| compound | space group | system | theory | remark | result | observed |
|---|---|---|---|---|---|---|
| Al$_{7}$Sb$_{5}$As$_{2}$ | R3m | at 4.5 gigapascals | Hartree-Fock | - | theoretical energy gap 6.38 eV | - |
| C$_{5}$OsSe$_{5}$ | C2/c | in the C$_{5}$FeSe$_{5}$ lattice | rVV10 | - | theoretical E$_{g}$ (direct) 1.055 eV | - |
| CaZrSO$_{6}$ | P312 | - | PBEsol | - | electron band mass 0.58 m_e | - |
| InYO$_{2}$ | Pmmm | - | HSE06 | doubtful: it includes the strain energy of another functional's geometry | ΔE$_{f}$ -2.07 eV per atom | - |
| Ag$_{2}$HgGeSe$_{4}$ | Pmn2$_{1}$ | under biaxial strain of -1% in the (001) plane | PBEsol | - | mean atomic volume 25.5 A^3/atom | - |
| rock-salt HgSe | Fm$\bar{3}$m | initial space group I4/mmm | HSE12 | - | theoretical energy gap 0.00 eV | HgSe (F-43m): band gap = 0.0 eV (zero-gap material) |
| ZrTaGaC | P3m1 | - | r2SCAN | - | electronic density of states near the Fermi level (within about 0.4 eV) 0.311 states/eV per atom | - |
| W6Cu7 | R-3m | +3% uniaxial strain along [1-100] | EAM (force field) | - | strain energy per atom 10.05 meV atom⁻¹; uniaxial stress (+ tensile, − compressive) 7.778 GPa | - |